Simulation summary

compound; symmetry; case; method; remark; result
low-density amorphous structure of InGaZnO₄ at 5.24 grams per cubic centimetre; -; O atom (neighbours Zn at 1.89 Å (which has 4 O), Zn at 1.99 Å (4 O), In at 2.08 Å (5 O)), pristine structure from quench run 6, 1 eV line broadening, absolute energy scale set by the measured peak of ZnO; LAK with a full core hole on r²SCAN geometries; "not checked against measurements; a learned potential made the glass"; "σ_peak (O K-edge absorption, 1st of 2 peaks) 0.97 Mb; X-ray absorption cross-section σ at the 2nd of 2 O K-edge peaks 0.55 Mb"
gas-phase dissociation CrO2(NEtMe)2 → CrO(NEtMe)2 + O; -; -; ωB97M-V//ωB97X-D3(BJ); "not checked against measurements; the double hybrid and the other functionals disagree"; BDE(0 K) 4.54 eV
amorphous phase of In-Ga-Zn-O with 2:1:3 cation stoichiometry; -; "Ga atom (with a share of the trapped electrons; neighbours O at 1.88, 1.93 and 1.96 Å; nearest metal Zn at 2.65 Å; 1.74 Å from the defect) at an O vacancy holding one H (charge -1; as H on metal; the missing O was bonded to 1 In, 1 Ga and 1 Zn; nearest metals Zn at 1.7 Å, Ga at 1.7 Å, In at 2.3 Å, In at 2.8 Å and Zn at 3.2 Å)"; r2SCAN; "such values missed their lab check; a learned potential made the glass; it may ionize in a larger cell; metals trap two of the electrons, and in HSE06 such forms are almost never as stable as charge +1"; "nuclear quadrupole coupling constant C_Q of ⁷¹Ga -20.8 MHz; EFG tensor asymmetry 0.59"
diamond cubic Si; Fd-3m; interstitial Cl, charge 0, spin 1/2, about C2 symmetry, nucleus: Si with 1 Cl at 2.17 Å and 3 Si at 2.31 to 2.37 Å, with the most spin, mean of 2 alike; HSE06; "the cell is far too small for this state; sensitive to the k-mesh; the isotropic part lacks core polarization"; "²⁹Si principal hyperfine coupling constant (smallest in magnitude) -63.0 MHz; ²⁹Si principal hyperfine coupling constant (intermediate in magnitude) -63.2 MHz; ²⁹Si principal hyperfine coupling constant of largest magnitude -83.5 MHz"
Sn on Ru's site in amorphous Ru46W28N26; -; mean over sites; PBEsol on r²SCAN geometries; "not checked against measurements; a learned potential made the glass; some hops end in hardly any well; only 1 site gave a value; sites were chosen for an easy hop of the host's atom"; "vacancy-mediated migration barrier into an adjacent Ru vacancy 0.09 eV; Ea(vacancy hop) − Ea(Ru self-hop), from barrier difference minus vacancy binding -1.84 eV"
Si₂N₂O; Cmc2₁; fluorine–phosphorus defect pair (F_O–P_Si), charge -1, spin 1/2, about C1 symmetry, nucleus: P with 3 N at 1.74 to 2.13 Å and 1 Si at 2.49 Å, part of the defect and with the most spin; DD-PBE0 on HSE06 geometries; this charge is never the stable one; Voronoi atomic spin population ρ 0.443 electrons
ReCl₅ + SiH₃N(CH₃)₂ → Re(N(CH₃)₂)Cl₄ + SiH₃Cl (ligand exchange, gas phase); -; -; ωB97M-V//ωB97X-D3(BJ); "not checked against measurements; strong spin-orbit coupling is left out"; "ΔrH(298 K) -104.0 kJ mol⁻¹; reaction free energy ΔG at 100 °C and 1 bar -102.7 kJ mol⁻¹; reaction free energy ΔG at 200 °C and 1 bar -101.8 kJ mol⁻¹; reaction free energy ΔG at 300 °C and 1 bar -100.8 kJ mol⁻¹; reaction free energy ΔG at 400 °C and 1 bar -99.8 kJ mol⁻¹"
β-Ga₂O₃; C2/m; phosphorus-on-oxygen substitution, at the O site with 3 Ga neighbors (average distance 1.91 Å), spin moment 1 μB in the +2 charge state and 0 μB in the +1 charge state, with the +1 charge state in a metastable structure; r2SCAN; "one charge is never the lowest (negative U); such barriers missed their lab check, and real ones can be far lower"; "electron capture barrier Eb (classical, CCD, initial charge state q = +2) 0.08 eV; Marcus-theory energy barrier to electron capture, initial charge +2 0.09 eV"
ScAl; Pm3̄m; helium diffusing interstitially, at 1 bar He, assuming a dilute solution and no compound formation; PBEsol + harmonic transition-state theory on rescaled r²SCAN geometries and vibrations; not checked against measurements; "log10 permeability in atoms/(m·s) at 100 °C -26.6; log10 permeability in atoms/(m·s) at 400 °C -7.3; log10 permeability in atoms/(m·s) at 800 °C 1.6"
interstitial H in a non-crystalline In-Ga-Zn mixed oxide (In:Ga:Zn = 1:1:2 by moles of metal); -; simulation cell of 162 atoms, sample ID 8; HSE06 (relaxed in HSE06) + transition-state theory with r²SCAN prefactors; "a learned potential made the glass; the activation energy is too high, to judge by measurements"; "log D (base 10, D in cm²/s) at 100 °C with EF pinned at the CBM and trapping in the -1 charge state -15.6; log D (base 10, D in cm²/s) at 200 °C with EF pinned at the CBM and trapping in the -1 charge state -12.7; log D (base 10, D in cm²/s) at 300 °C with EF pinned at the CBM and trapping in the -1 charge state -10.8; log D (base 10, D in cm²/s) at 400 °C with EF pinned at the CBM and trapping in the -1 charge state -9.5"
elementary step Al(CH₃)₃Cl* + * → Al(CH₃)₂Cl* + CH₃* on Ni(111); -; -; RPBE//rev-vdW-DF2; "a bond is so stretched that an adsorbate may be little more than its pieces; only an estimate, as no saddle converged"; activation energy from the adsorbed reactant 0.10 eV
bilayer of ZrSSe (Se-Zr-S from the bottom) on GaSe sliding from AbbA BcA to AbbA CaB stacking; -; anion positions in capital letters, lowest plane first, strained to remove the lattice mismatch; r²SCAN+rVV10; "not checked against measurements; the shear stress is rough"; peak interlayer shear stress (out of AbbA BcA stacking) 346 MPa